Computed values

Calculations on nitrogen incorporated on the oxygen sublattice (N_O) (site 6 of 7) in W3MoO12 in No. 8 (dopant: N, 8.33%) with r2SCAN (remark: doubtful) yield a largest atomic spin magnetic moment of 0.592 μ_B.
Calculations on the O'3-sodium nickelate (1 0 0) surface in No. 12 (5.0-Å-thick slab) with HSE03 yield a largest atomic spin magnetic moment of 0.493 μ_B.
With PBE, we obtain for Na5CoSO2 in P4/mmm a largest atomic spin magnetic moment of 1.756 μ_B.
Calculations on the Fe2CoCu (1 1 0) surface in No. 47 (4.0-Å-thick slab) with LDA yield a largest atomic spin magnetic moment of 2.465 μ_B.
Calculations on zinc-blende gadolinium(II) oxide with HSEsol yield a largest atomic spin magnetic moment of 7.015 μ_B.
With r2SCAN, we obtain for spinel CdCr2O4 in Fd-3m a largest atomic spin magnetic moment of 2.918 μ_B.
With PBEsol, we obtain for MgNi2O3 in No. 164 a largest atomic spin magnetic moment of 0.318 μ_B.
Calculations on a 2D sheet of CuNi2I6 in No. 12 (1-layer slab) with HSEsol (remark: not the ground state) yield a largest atomic spin magnetic moment of 1.457 μ_B.
With HSE03, we obtain for Ru2NbVO8 in No. 71 a largest atomic spin magnetic moment of 0.929 μ_B.
Calculations on a neutral N vacancy (site 1 of 2) in β-Si3N4 in P63/m (28-atom cell) with PBE yield a largest atomic spin magnetic moment of 0.051 μ_B.
With PBE+U, we obtain for the Li2VO3 (0 1 0) surface in No. 9 (8.5-Å-thick slab) a largest atomic spin magnetic moment of 1.747 μ_B.
With PBEsol, we obtain for the neodymium oxytelluride (1 0 1) surface in No. 139 (3.8-Å-thick slab) a largest atomic spin magnetic moment of 2.867 μ_B.